First-principles data

r²SCAN run on RbCuNpS3 (space group Cmcm) finished: bulk over shear modulus = 1.60, longitudinal sound speed = 3.52 km/s, transverse sound speed = 2.06 km/s, mean sound speed = 2.28 km/s, Debye temperature = 232 K, minimum lattice thermal conductivity = 0.50 W/(m K)